Compound & Symmetry & System & measured & Functional & Remark & Result \\
\hline
Ti3AlC & Pm-3m, cubic & - & - & DFT (PBEsol) & without LO-TO splitting & highest zone-center phonon 713 cm-1 \\
HfZr5N6 & C2/m, monoclinic & - & - & DFT (PBE) & - & formation energy -1.77 eV/atom \\
PtInSn & F-43m, cubic & - & - & DFT (r2SCAN) & - & volume 22.1 Å³/atom \\
ordered Si0.5Ge0.5 & Imm2, orthorhombic & uniaxial strain ∥ [100]: +1.6% & - & PW91 & - & hole mass (harmonic mean over directions) 0.148 m_e \\
ordered Sn0.25Ge0.75O2 & C2/m, monoclinic & - & - & DFT (LDA) & - & hole mass (harmonic mean over directions) 1.305 m_e \\
MgCr6Al2GaAs3 & P-6m2, hexagonal & under biaxial strain of +0.5% in the (0001) plane & - & PET-OMAD-S (machine-learned potential) & - & volume 13.8 Å³/atom \\
ordered Si0.5Ge0.2Sn0.3 & Cm, monoclinic & under biaxial strain of +3% in the (001) plane & - & PET-OMat-S (machine-learned potential) & - & energy relative to the unstrained cell 14.15 meV/atom; mean in-plane stress, positive in tension 2.891 GPa \\
Ca3ZrTi2O9 & P4/mmm, tetragonal & - & - & DFT (PBE) & - & volume 12.7 Å³/atom \\
GaAl2N3 & P63mc, hexagonal & - & - & DFT (r2SCAN) & - & static dielectric constant 8.7 \\
TaMoS4 & P-6m2, hexagonal & under biaxial strain of -0.75% in the (0001) plane & - & PBEsol+SOC & - & density of states within about 0.2 eV of the Fermi level 0.369 states/eV per atom \\
Hf2Zr5N7 & R-3m & -2.25% biaxial strain in the (0001) plane, other dimensions held & - & DFT (PBE) & - & density of states within about 0.4 eV of the Fermi level 0.314 states/eV per atom; energy relative to the unstrained cell 24.07 meV/atom; mean in-plane stress, positive in tension -14.70 GPa \\
TaRuC2 & P-6 & - & - & MACE-MPA-0 (machine-learned potential) & without LO-TO splitting & highest zone-center phonon 518 cm-1 \\
ordered Si3.5Ge1.5C2 & R3m, rhombohedral & - & - & DFT (LDA) & - & formation energy 0.20 eV/atom \\
MnCo6 & Cmcm, orthorhombic & - & - & SevenNet-l3i5 (machine-learned potential) & - & formation energy 0.13 eV/atom \\
CdZn5S3Se3 & P3m1, trigonal & - & - & DFT (PBE) & - & formation energy -0.72 eV/atom \\
Ba2SrSn3O9 & P-3m1, trigonal & keeping the Ba2SrTi3O9 lattice & - & DFT (PBE) & doubtful & hole mass (harmonic mean over directions) 0.947 m_e \\
YFe2Si2 & I4/mmm, tetragonal & - & - & BLYP & - & density of states within about 0.2 eV of the Fermi level 0.855 states/eV per atom \\
ordered AlAs0.875Sb0.125 & Pm, monoclinic & under biaxial strain of -1% in the (001) plane & - & DFT (r2SCAN) & - & calculated smallest direct gap 1.650 eV \\
InSn & P63/mmc, hexagonal & under biaxial strain of +1% in the (11-20) plane & unstrained InSn (phase not stated): band gap = 0 eV (a metal, no gap) & DFT (r2SCAN) & - & calculated band gap 0.00 eV \\
MgPbZnS3 & Imm2, orthorhombic & at a pressure of 6 GPa & - & PBE0@PBE & - & calculated smallest direct gap 2.751 eV \\
Ga7AlN3As5 & Cm, monoclinic & - & - & PBE+D3(BJ) & doubtful: it includes the strain energy of another functional's geometry & formation energy -0.17 eV/atom \\
Fe3Co2Mn & P-3m1, trigonal & under biaxial strain of -1% in the (10-10) plane & - & DFT (PBEsol) & doubtful & density of states within about 0.2 eV of the Fermi level 0.947 states/eV per atom; spin polarisation near the Fermi level 35.40 % \\
wurtzite GaN & - & under biaxial strain of +3.6% in the (0001) plane & - & DFT (PBEsol) & - & lowest optical phonon at the zone centre (negative if imaginary) 136.4 cm⁻¹ \\
SnCSi2O8 & Imm2, orthorhombic & - & - & DFT (PBEsol) & - & calculated band gap 2.37 eV \\
HfPtSe4 & C2/m, monoclinic & under biaxial strain of -1% in the (100) plane & - & r²SCAN+D3(BJ) & - & volume 23.4 Å³/atom \\
rock-salt NbC & Fm-3m & - & - & DFT (PBEsol) & - & density of states within about 0.2 eV of the Fermi level 0.360 states/eV per atom; mean Fermi velocity 8.202 10⁵ m/s \\
ZnSe & P63mc, hexagonal & keeping the ZnS lattice & unstrained ZnSe (zincblende, F-43m): bulk modulus = 62.4 GPa & DFT (PBEsol) & - & bulk modulus 124 GPa \\
TaMo3S8 & Imm2 & - & - & r²SCAN+rVV10 & doubtful: it includes the strain energy of another functional's geometry & formation energy -1.10 eV/atom \\
Ge2Sc2Te5 & P-3m1 & - & - & PET-OMat-S (machine-learned potential) & doubtful: it includes the strain energy of another functional's geometry & formation energy -0.66 eV/atom \\
Al3P2As & Imm2 & - & - & GFN1-xTB (tight binding) & - & energy relative to the Pmn21 order -9.566 meV/atom \\
ordered Cd0.5Zn0.5SnO2 & P4mm, tetragonal & at a pressure of 6 GPa & - & DFT (LDA) & - & electron effective mass 0.79 m_e \\
Ni4GeSi3 & Pm & at 8 GPa & - & DFT (PBE) & doubtful & density of states at the Fermi level 0.239 states/eV per atom \\